{"formula": "tetragonal RuNi6Zn", "sg": "P4/mmm, no. 123", "case": "neutral H in an interstitial position, vs. pure elements, 32 atoms/cell", "xc": "OFR2", "remark": "doubtful: it includes the strain energy of another functional's geometry", "formation energy E_f [eV]": -0.1}
{"formula": "tetragonal cadmium indium selenide", "sg": "I-42m, no. 121", "case": "neutral vacancy on the Cd sublattice, vs. pure elements, 28 atoms/cell", "xc": "r2SCAN+rVV10", "remark": "doubtful: the cell, or its vacuum, may be too small for this result", "formation energy E_f [eV]": 3.1}
{"formula": "tetragonal copper aluminum diselenide", "sg": "P42/m, no. 84", "case": "neutral vacancy on the Al sublattice, vs. pure elements, 32 atoms/cell", "xc": "MACE-MPA-0+D3(BJ) (machine-learned potential)", "remark": "doubtful: the cell, or its vacuum, may be too small for this result", "formation energy E_f [eV]": 1.8}
{"formula": "tetragonal Zr3Fe2Rh", "sg": "P4/mmm, no. 123", "case": "neutral vacancy on the Rh sublattice, vs. pure elements, 24 atoms/cell", "xc": "HSE06 hybrid DFT", "remark": "doubtful: it includes the strain energy of another functional's geometry", "formation energy E_f [eV]": 2.7}
{"formula": "HfZrCS", "sg": "R3m", "case": "neutral S interstitial, 28-atom cell, from the pure elements", "xc": "r2SCAN meta-GGA", "formation energy E_f [eV]": 5.8}
{"formula": "monoclinic Zr3Ir2NiZn2Ga", "sg": "Cm, no. 8", "case": "neutral Ga-on-Ir antisite, vs. pure elements, 27 atoms/cell", "xc": "r2SCAN meta-GGA", "formation energy E_f [eV]": 0.8}
{"formula": "orthorhombic NbRhSi", "sg": "Pnma, no. 62", "case": "neutral Si-on-Rh antisite, vs. pure elements, 24 atoms/cell", "xc": "PET-OMAD-S (machine-learned potential)", "formation energy E_f [eV]": 1.3}
{"formula": "rhombohedral ordered PdGa0.25Al0.75", "sg": "R3, no. 146", "case": "neutral Ga-on-Pd antisite (13-fold site), vs. pure elements, 32 atoms/cell", "xc": "DFT (PBEsol)", "remark": "doubtful", "formation energy E_f [eV]": 1.6}
{"formula": "tetragonal ScRhCoSi2", "sg": "I-4m2, no. 119", "case": "neutral Rh-on-Co antisite, vs. pure elements, 25 atoms/cell", "xc": "WC", "remark": "doubtful: it includes the strain energy of another functional's geometry", "formation energy E_f [eV]": -0.6}
{"formula": "tetragonal Ti5CN4", "sg": "I4/mmm, no. 139", "case": "neutral vacancy on the C sublattice, vs. pure elements, 50 atoms/cell", "xc": "r2SCAN meta-GGA", "formation energy E_f [eV]": 1.2}
{"formula": "Ti2Co4Al3", "sg": "P-3m1", "case": "neutral Co vacancy (8-fold site), 36-atom cell, from the pure elements", "xc": "SevenNet-0 (machine-learned potential)", "formation energy E_f [eV]": 1.0}
{"formula": "tetragonal Ca2RhIn8", "sg": "P4/mmm, no. 123", "case": "neutral vacancy on the In sublattice (site 3 of 3), vs. pure elements, 33 atoms/cell", "xc": "r2SCAN+D3(BJ)-ATM", "remark": "doubtful", "formation energy E_f [eV]": 1.2}
{"formula": "BaCaAu2Sb2", "sg": "P-3m1", "case": "neutral Au vacancy, 24-atom cell, from the pure elements", "xc": "rMS-RPBEl", "remark": "doubtful: it includes the strain energy of another functional's geometry", "formation energy E_f [eV]": 1.0}
{"formula": "trigonal CsFeMo2O8", "sg": "P-3, no. 147", "case": "neutral Fe-on-Mo antisite, vs. pure elements, 36 atoms/cell", "xc": "AM05", "remark": "not the ground state; doubtful: it includes the strain energy of another functional's geometry", "formation energy E_f [eV]": 4.8}
{"formula": "monoclinic Tl2ZrSe3", "sg": "P21/m, no. 11", "case": "neutral vacancy on the Zr sublattice, vs. pure elements, 24 atoms/cell", "xc": "DFT (PBEsol)", "formation energy E_f [eV]": 6.1}
{"formula": "tetragonal Y2RuCoSi2", "sg": "P-4m2, no. 115", "case": "neutral vacancy on the Y sublattice, vs. pure elements, 24 atoms/cell", "xc": "r2SCAN meta-GGA", "formation energy E_f [eV]": 3.4}
{"formula": "orthorhombic K2As3", "sg": "Fmmm, no. 69", "case": "neutral vacancy on the K sublattice (8-fold site), in the potassium-rich limit, using a cell of 30 atoms", "xc": "r2SCAN+D4", "formation energy E_f [eV]": 2.1}
{"formula": "tetragonal La2Au2Al", "sg": "P4/mbm, no. 127", "case": "neutral vacancy on the Au sublattice, vs. pure elements, 30 atoms/cell", "xc": "r2SCAN+SOC", "remark": "doubtful: it includes the strain energy of another functional's geometry", "formation energy E_f [eV]": 1.7}
{"formula": "tetragonal RuIn2", "sg": "P4/mmm, no. 123", "case": "neutral In-on-Ru antisite, in the indium-rich limit, using a cell of 24 atoms", "xc": "SCAN+rVV10", "remark": "doubtful: it includes the strain energy of another functional's geometry", "formation energy E_f [eV]": 1.2}
{"formula": "orthorhombic Ca2Pt3PdSi4", "sg": "C222, no. 21", "case": "neutral vacancy on the Pt sublattice (5-fold site), vs. pure elements, 30 atoms/cell", "xc": "SG4", "remark": "doubtful: it includes the strain energy of another functional's geometry", "formation energy E_f [eV]": 3.3}
{"formula": "monoclinic Lu2TiO5", "sg": "C2/c, no. 15", "case": "neutral vacancy on the O sublattice (site 2 of 3), vs. pure elements, 32 atoms/cell", "xc": "r2SCAN meta-GGA", "formation energy E_f [eV]": 6.6}
{"formula": "trigonal Zr3W3Al2C4", "sg": "P-3m1, no. 164", "case": "neutral Al-on-C antisite (site 1 of 2), vs. pure elements, 48 atoms/cell", "xc": "DFT (PBEsol)", "formation energy E_f [eV]": 5.2}
{"formula": "tetragonal Au9CuIn2", "sg": "P4/mmm, no. 123", "case": "neutral Au self-interstitial, vs. pure elements, 24 atoms/cell", "xc": "r2SCAN+SOC", "remark": "doubtful: it includes the strain energy of another functional's geometry", "formation energy E_f [eV]": 2.0}
{"formula": "Ga5Al3As2Sb6", "sg": "Pm", "case": "neutral Al vacancy (next to 2 As and 2 Sb), 32-atom cell, from the pure elements", "xc": "SOGGA", "remark": "doubtful", "formation energy E_f [eV]": 2.2}
{"formula": "hexagonal MgTi4InC2", "sg": "P-6m2, no. 187", "case": "neutral Ti-on-In antisite, vs. pure elements, 32 atoms/cell", "xc": "PET-OMAD-S (machine-learned potential)", "formation energy E_f [eV]": 1.0}
{"formula": "IrCo6Ni5", "sg": "Cmmm", "case": "neutral Ni-on-Co antisite (next to 4 Co, 2 Ir and 6 Ni), 36-atom cell, from the pure elements", "xc": "r2SCAN meta-GGA", "formation energy E_f [eV]": 0.0}
{"formula": "monoclinic Ga3Al2N4P", "sg": "Cm, no. 8", "case": "neutral vacancy on the Ga sublattice (site 3 of 3), vs. pure elements, 30 atoms/cell", "xc": "PET-OMat-S (machine-learned potential)", "formation energy E_f [eV]": 2.0}
{"formula": "rhombohedral NbMo7", "sg": "R-3m, no. 166", "case": "neutral vacancy on the Nb sublattice, in the molybdenum-rich limit, using a cell of 32 atoms", "xc": "r2SCAN meta-GGA", "formation energy E_f [eV]": 3.3}
{"formula": "monoclinic Si4C3Ge", "sg": "Pm, no. 6", "case": "neutral Si-on-Ge antisite, vs. pure elements, 32 atoms/cell", "xc": "optB88-vdW", "remark": "doubtful: it includes the strain energy of another functional's geometry", "formation energy E_f [eV]": -0.6}
{"formula": "monoclinic Au2AgTe4", "sg": "C2/c, no. 15", "case": "neutral N in an interstitial position, vs. pure elements, 28 atoms/cell", "xc": "DFT (PBEsol)", "formation energy E_f [eV]": 2.1}
{"formula": "triclinic InAl2As3", "sg": "P1, no. 1", "case": "neutral Al-on-In antisite (site 2 of 2), vs. pure elements, 24 atoms/cell", "xc": "r2SCAN meta-GGA", "formation energy E_f [eV]": -0.6}
{"formula": "rhombohedral Ga6Al2P5Sb3", "sg": "R3m, no. 160", "case": "neutral Ga-on-Al antisite (site 2 of 2), vs. pure elements, 48 atoms/cell", "xc": "PET-OMAD-S (machine-learned potential)", "formation energy E_f [eV]": 0.0}